N12 predicts that ZrNbPd12Sb2 (I4/mmm) has a density of states within about 0.4 eV of the Fermi energy of 0.515 states/eV per atom.

PET-MAD-S 1.6+D3(BJ) (machine-learned potential) predicts that tetragonal AgSbF4 (P4/mmm) has a lowest zone-center optical phonon frequency (negative if imaginary) of -172.1 cm-1.

PET-OMat-S (machine-learned potential) predicts that tetragonal Mg4GeTeSe4 (I4/m) has a V/N of 22.4 Å^3/atom.

PBEsol+SOC gives trigonal Fe2Co (P-3m1) (+2.4% biaxial strain in the (0001) plane, other dimensions held) a net spin moment of 2.31 μB/atom.

DFT-HSE06 predicts that tetragonal VMoF6 (I4/mmm) (remark: doubtful) has a maximum spin magnetic moment on a single atom of 2.572 μB.

SevenNet-0+D3(BJ) (machine-learned potential) gives rhombohedral In6AlSb7 (R3) an E_form of -0.04 eV per atom.

DFT (LDA) gives InBiO4 (Cmcm) a V/N of 14.7 Å^3/atom.

DFT-HSE06 gives K3In2Br5 (I4/mmm) (-3.6% biaxial strain in the (100) plane, other dimensions held) a calculated minimum direct energy gap of 2.018 eV.

WC predicts that cubic VAu3 (Pm-3m) (spins up-up-down-down) has a net spin moment of 0.00 μB/atom.

DFT (LDA) predicts that monoclinic As2TeSeBr2 (Pm) (Pm order with 46% unlike pairs) has a V/N of 26.5 Å^3/atom.

PET-OMat-S (machine-learned potential) gives tetragonal Ir4Pt5 (I4/mmm) a V/N of 15.1 Å^3/atom.

DFT-PBEsol predicts that orthorhombic Ag2InH5 (Cmcm) has an E_form of 0.34 eV per atom.